Calculated properties

LiCdGaO3 (R-3m); r2SCAN+rVV10; calculated band gap E_g: 2.0 eV
GaGe₂Sb (I-42d); r2SCAN+rVV10; magnetic moment: 0.0 Bohr magnetons per atom
ScZr2As3 (P4/nmm); r2SCAN meta-GGA; compression modulus: 114 GPa
TeSO₆ (C2/m); r2SCAN meta-GGA; crystal density: 3.95 g/cm3; energy above the convex hull of competing phases: 42 meV atom⁻¹; cohesive energy E_c: 3.78 eV/atom
La6PdGa2 (P-62m); r2SCAN meta-GGA; magnetic moment: 0.0 Bohr magnetons per atom
Ta₂IrAl₃ (Pm); r2SCAN meta-GGA; shear modulus of elasticity: 124 GPa; modulus of elasticity: 310 GPa
HgBe₄Te₅ (C2); r2SCAN meta-GGA; mean atomic volume: 25 Å³/atom
K₅Mo₄SbO₁₆ (P1), spin-paired calculation; r2SCAN meta-GGA; formation energy from the elements: -2.1 eV/atom
Pr₂IrAg (P2₁/m); r2SCAN meta-GGA (remark: 4f levels left out); calculated band gap E_g: 0.0 eV
Ca₃Sn₂O₇ (Cmc2₁); r2SCAN meta-GGA; magnetic moment: 0.0 Bohr magnetons per atom
Cu₂₄Al₇Sn (I4/mmm); r2SCAN meta-GGA; compression modulus: 149 GPa
SrLaGa3O7 (Cmm2); r2SCAN meta-GGA; crystal density: 5.26 g/cm3; energy above the convex hull of competing phases: -13 meV atom⁻¹; cohesive energy E_c: 5.53 eV/atom [observed: SrLaGa3O7 (P-421m): density = 5.25 g/cm³ (single crystal, 298 K, approximate, pink Er-doped crystal, specific gravity)]
SbC₂N₂F₅ (Cmcm), (010)-oriented surface; r2SCAN+rVV10; γ_surf: 0.1 J/m^2
Ti₂MoReRh₂C₃ (R3m); r2SCAN meta-GGA; mean atomic volume: 12 Å³/atom
SrZn₂Si₂ (I4/mmm); r2SCAN meta-GGA; magnetic moment: 0.0 Bohr magnetons per atom
La6O8(O2) (C2/m); r2SCAN meta-GGA; formation energy from the elements: -3.4 eV/atom
Al₅As₃S₃ (I2₁2₁2₁); r2SCAN+rVV10; compression modulus: 55 GPa
Zr₂In₅Te₂ (I4/mmm); r2SCAN+rVV10; magnetic moment: 0.0 Bohr magnetons per atom
Ca3NF3 (Pm-3m); r2SCAN meta-GGA; formation energy from the elements: -3.1 eV/atom
K₂SrO₂ (P-3m1), (0001)-oriented surface; r2SCAN+rVV10; χ (semilocal DFT): -0.93 eV; semilocal ionisation potential IP = E_vac − E_V: 1.50 eV
MgNi₄O₈ (R-3m); r2SCAN+U+rVV10, without spin-orbit coupling, at 300 K; electron effective mass for density of states calculations: 2.31 m0; hole density-of-states effective mass: 4.65 m0
In₇Ga₅O₁₈ (Cm); the study of doping limits (r2SCAN, against HSE06's band edges); p-type pinning energy relative to the VBM: 1.29 eV; n-type dopability limit below the conduction-band minimum (CBM): -1.72 eV
BaAg2SiO4 (I222); r2SCANh; magnetic moment: 0.0 Bohr magnetons per atom
ordered Mg₀.₂₅Cd₀.₂₅Zn₀.₅BeTe₂ (P1); HSE06 with spin-orbit coupling where it matters, at 300 K; HSE06 hole DOS mass: 0.46 m0
Pb₂U₃O₁₁ (Cm); r2SCAN meta-GGA; calculated band gap E_g: 2.1 eV
Pd₆Ge₂Te (P-62m); r2SCAN+rVV10; mean atomic volume: 16 Å³/atom
NiAl₂GeO₆ (R3), (0001)-oriented surface; r2SCAN+U (remark: may be polar); γ_surf: 1.8 J/m^2
LiCuO₂ (R-3m), (10-17)-oriented surface; r2SCAN+U+rVV10; γ_surf: 1.2 J/m^2
ordered Ga₀.₅Al₀.₅Sb₀.₅As₀.₅ (R3m); r2SCAN+rVV10; formation energy from the elements: -0.3 eV/atom
Al3O4(OH) (C2), (100) surface; r2SCAN meta-GGA; valence band maximum below the vacuum level: 6.0 eV
Na5In2Ga3O10 (C2/m); r2SCAN meta-GGA; formation energy from the elements: -2.0 eV/atom
Mg2RhTiTaO8 (C2), (100) surface; r2SCAN meta-GGA; valence band maximum below the vacuum level: 4.8 eV